With PBEsol, we obtain for tetragonal barium copper aluminum silicide BaCuAlSi2 [I-4m2, No. 119] a lowest optical-branch frequency at the BZ center (negative for an imaginary mode) of 41.79 cm^-1. With PBEsol, we obtain for rhombohedral ordered LaIn0.75Ga0.25 [R-3m, No. 166] a lowest optical-branch frequency at the BZ center (negative for an imaginary mode) of 52.37 cm^-1. Calculations on tetragonal Zn4SeSPo2 [I-4, No. 82] with PET-MAD-S 1.6+D3(BJ) (machine-learned potential) yield a lowest optical-branch frequency at the BZ center (negative for an imaginary mode) of 50.60 cm^-1. With HSE06, we obtain for LiAgGa2S4 [I-42m] (+2.4% biaxial strain in the (001) plane) a lowest optical-branch frequency at the BZ center (negative for an imaginary mode) of 64.27 cm^-1. Calculations on monoclinic Ti2Ni3 intermetallic [C2/m, No. 12] (in the unit cell of Ti2Pt3) with PBEsol yield a lowest optical-branch frequency at the BZ center (negative for an imaginary mode) of 76.51 cm^-1. Calculations on rhombohedral MgSnF6 (magnesium hexafluorostannate) [R-3, No. 148] with r²SCAN yield a lowest optical-branch frequency at the BZ center (negative for an imaginary mode) of 111.2 cm^-1, an average high-frequency dielectric constant of 2.021, a n∞ (orientational average) of 1.422 and an extraordinary minus ordinary refractive index of 0.003. Calculations on tetragonal CaCuPN [P4/nmm, No. 129] with HSE06 yield a lowest optical-branch frequency at the BZ center (negative for an imaginary mode) of 131.7 cm^-1. Calculations on orthorhombic La3P2S [Immm, No. 71] with r²SCAN yield a lowest optical-branch frequency at the BZ center (negative for an imaginary mode) of 103.9 cm^-1. With r²SCAN, we obtain for orthorhombic HfWPt4 intermetallic [Pmmm, No. 47] a lowest optical-branch frequency at the BZ center (negative for an imaginary mode) of 73.85 cm^-1. Calculations on rhombohedral GaGeSb [R-3m, No. 166] with PBEsol (remark: metallic, and in good metals electrons carry most of the heat; the lattice part leaves out scattering by electrons, so may be too high) yield a lowest optical-branch frequency at the BZ center (negative for an imaginary mode) of 38.49 cm^-1, a mean κ_lat (T = 300 K) of 16.73 W/m-K, an in-plane (⊥ c) lattice thermal conductivity at 300 K of 17.26 W/m-K, a lattice contribution to the c-axis thermal conductivity at 300 K of 15.66 W/m-K and a lattice thermal conductivity (κxx + κyy + κzz)/3 at 300 K with one isotope per element of 17.29 W/m-K. Calculations on V5Si [R-3m] (on the lattice of Ti5Si) with r²SCAN (remark: doubtful: a control may not isolate what it is meant to, or may not be quite as described) yield a lowest optical-branch frequency at the BZ center (negative for an imaginary mode) of 87.80 cm^-1. With PBEsol, we obtain for antiperovskite La3InO (P = 1 GPa) a lowest optical-branch frequency at the BZ center (negative for an imaginary mode) of 90.49 cm^-1. With PBEsol, we obtain for hexagonal lanthanum gold silicide LaAuSi [P6_3/mmc, No. 194] a lowest optical-branch frequency at the BZ center (negative for an imaginary mode) of -48.41 cm^-1. Calculations on beta-BaHfP2O8 (+1.5% biaxial strain parallel to (0001)) with PBEsol yield a lowest optical-branch frequency at the BZ center (negative for an imaginary mode) of 18.06 cm^-1, an average high-frequency dielectric constant of 3.075, a n∞ (orientational average) of 1.753 and an extraordinary minus ordinary refractive index of -0.019. Calculations on tetragonal YVO4 (yttrium vanadate) [I4_1/amd, No. 141] (+4.5% [001]/[100] shear strain) with HISS+SOC yield a lowest optical-branch frequency at the BZ center (negative for an imaginary mode) of 106.8 cm^-1. Calculations on trigonal hafnium niobium carbide Hf2NbC3 [P-3m1, No. 164] with r²SCAN yield a lowest optical-branch frequency at the BZ center (negative for an imaginary mode) of 116.9 cm^-1. With HSE06, we obtain for cubic Sc2CdGa intermetallic [Fm-3m, No. 225] (in the unit cell of Sc2ZnGa) a lowest optical-branch frequency at the BZ center (negative for an imaginary mode) of 151.3 cm^-1. With PET-MAD-S 1.6 (machine-learned potential), we obtain for monoclinic Hg3In3As2PSe3 [Cm, No. 8] (+4.5% biaxial (010) strain at constant perpendicular cell length) a lowest optical-branch frequency at the BZ center (negative for an imaginary mode) of 27.79 cm^-1. With HSE06, we obtain for cubic hafnium zirconium oxide Hf3ZrO [Pm-3m, No. 221] a lowest optical-branch frequency at the BZ center (negative for an imaginary mode) of 104.6 cm^-1. With r2SCAN+D3(BJ), we obtain for rhombohedral NbS2 (niobium(IV) sulfide) [R-3m, No. 166] (-1.5% biaxial strain parallel to (0001)) a lowest optical-branch frequency at the BZ center (negative for an imaginary mode) of 230.6 cm^-1. Calculations on Pb3CdSnS5 [R3m] (-1% uniaxial strain along [0001]) with r²SCAN yield a lowest optical-branch frequency at the BZ center (negative for an imaginary mode) of 25.11 cm^-1. With PBE0-1/3, we obtain for cubic AlTaO4 (aluminum orthotantalate) [F-43m, No. 216] a lowest optical-branch frequency at the BZ center (negative for an imaginary mode) of 61.67 cm^-1. Calculations on Ru2Rh4In5Ga [I4mm] with r²SCAN yield a lowest optical-branch frequency at the BZ center (negative for an imaginary mode) of 74.36 cm^-1. With SevenNet-l3i5 (machine-learned potential), we obtain for rhombohedral scandium indium aluminum nitride ScIn3AlN5 [R3m, No. 160] ([1-100] axis strained uniaxially by +2%) a lowest optical-branch frequency at the BZ center (negative for an imaginary mode) of 52.91 cm^-1.